Computed values

Compound  Symmetry  Theory  Result
sodium vanadium fluoride NaVF₆  No. 12  r²SCAN  avg. Bader vol. (Na) 8.2 Å3; avg. Bader vol. (V) 5.7 Å3; avg. Bader vol. (F) 16.3 Å3
C₄H₅ClN₂O₄  No. 14  r²SCAN+rVV10  avg. Bader vol. (C) 10.1 Å3; avg. Bader vol. (H) 4.4 Å3; avg. Bader vol. (O) 15.8 Å3; avg. Bader vol. (N) 12.5 Å3; avg. Bader vol. (Cl) 5.4 Å3
Sr2CaPd3Sb4  P-4m2  r²SCAN+rVV10  avg. Bader vol. (Sr) 20.3 Å3; avg. Bader vol. (Ca) 13.9 Å3; avg. Bader vol. (Pd) 24.6 Å3; avg. Bader vol. (Sb) 31.0 Å3
CrO(PO4)  P-1  r²SCAN+U+rVV10  avg. Bader vol. (Cr) 7.0 Å3; avg. Bader vol. (P) 2.8 Å3; avg. Bader vol. (O) 15.1 Å3